Calculated properties

[r2SCAN+rVV10] CeBr2Cl (Cmcm): formation enthalpy = -2.4 eV atom⁻¹
[DFT-r2SCAN] Ba5Mg2Sb5F (Cmcm): r2SCAN band gap before spin-orbit correction = 0.12 eV
[DFT-r2SCAN] Ga₂V₃Nb (C2/m): resistivity × MFP, worst axis = 23.9 ×10⁻¹⁶ Ω m²
[r2SCAN shifted to the HSE06 gap] Ce₂Cs₂O₅ (C2/m): lowest photon energy with direct absorption coefficient α_dir ≥ 1 μm⁻¹ = 3.91 eV, calculated offset of the absorption onset above the band gap = 0.09 eV, lowest photon energy with direct absorption coefficient α_dir ≥ 10 μm⁻¹ = 4.06 eV, direct optical absorption coefficient α at λ = 589 nm = 0.00 per μm, theoretical maximum power conversion efficiency of a 0.5 μm thick solar cell from direct absorption = 0.1 %
[r2SCAN+rVV10] InAg₂NaCl₆ (R3): electron band mass = 0.43 mₑ
[DFT-r2SCAN] Zn₃Ru₂La₂ (C2/m): bulk modulus = 87 GPa
[r2SCAN+rVV10] Y₆As₃TeSe₂ (C2/m): reflection dip wavelength λ_dip = 700 nm, reflectance at the dip = 8 %
[DFT-r2SCAN] RuGdAsO (P4/nmm): calculated energy band gap = 0.0 eV
[r2SCAN+rVV10] ordered Ba₃Sb₁.₅As₀.₅ (P2₁/c): ratio of bulk to shear moduli (K/G) = 2.83, longitudinal sound velocity = 2.84 km s⁻¹, transverse speed of sound = 1.39 km s⁻¹, Debye sound velocity v_D = 1.56 km s⁻¹, Debye temperature T_D = 130 K, glass limit of κ_lat = 0.24 W/m·K
[r2SCAN+U+rVV10] MnF₃·3H₂O (P2₁/c): hole effective mass along b = 23 mₑ, hole effective mass along the c axis = 30 mₑ
[r2SCAN+rVV10] AuCs₄H₃ (Pmmm): calculated minimum direct energy gap = 1.77 eV, calculated fundamental gap including spin–orbit effects = 1.69 eV
[r2SCAN+rVV10] RbVP2S7 (C2): slope of E_g versus pressure = -18.8 meV/GPa, calculated V(dE_g/dV) = 0.40 eV, calculated change in the smallest direct energy gap per unit volumetric strain = 0.51 eV, relative change in magnetic moment per unit volumetric strain, (dM/M)/(dV/V) = 0.11, bulk modulus = 21.4 GPa
[r2SCAN+rVV10] AlH₂P₃O₁₀·2H₂O (P2/c): occupation n_2p per O atom = 5.0, DOS-weighted average of E − E_VBM over occupied O 2p states = -3.01 eV
[DFT-HSE06] GdBa₂O₃Br (P4/nmm): calculated energy band gap = 4.7 eV
[r2SCAN+U] Fe₂Si₂O₇ (P2₁/c): spacing between the uppermost valence band and the next one of like spin = 0.00 eV
[r2SCAN+rVV10] CdYTlCl₆ (P3̄1c): energy above the hull (EAH) = 38 meV/atom, cohesive energy = 3.70 eV atom⁻¹, density ρ = 3.77 g/cm³, DFT+SOC formation energy = -1.914 eV atom⁻¹